Calculated properties

M-phase (P21/c) HfO2 (001) film with 6 layers of metal ions and vacuum on both sides, 2×1, bare, 2 Sm for Hf and 1 O vacancy per cell (53 Å²), dopants in the cation layer just beneath the outermost one / LDA on r2SCAN+rVV10 geometries (remark: not checked against measurements; includes a move of the O vacancy to the surface) / Sm substitution energy, bixbyite-structure Sm2O3 consumed and monoclinic HfO2 produced 0.286 eV per Sm / doping-induced change in the vacuum level difference (dopant-side surface minus opposite surface) -1.04 eV
freestanding Hf0.5Zr0.5O2 membrane with (100) faces and 6 cation layers, derived from the polar oIII polymorph (Pca2_1), P ∥ c, alternating Hf/Zr planes, 1×2 supercell, unpassivated, 2 Sm_Hf + 1 V_O per 51 Å² cell, dopants in the subsurface cation layer of the face with the lower pre-doping vacuum level / r2SCAN+rVV10 (remark: not checked against measurements) / Sm substitution energy, bixbyite-structure Sm2O3 consumed and monoclinic HfO2 produced 0.626 eV per Sm / vacuum-level shift on doping at the face where the level was initially higher minus that at the face where it was initially lower 0.53 eV